First-principles data

Q: What does PBEsol on r2SCAN geometries give for La on Os's site in Os in P63/mmc (remark: not checked against measurements; may not be converged with the cell's size)?
A: The solution energy of La relative to bulk La is 4.55 eV.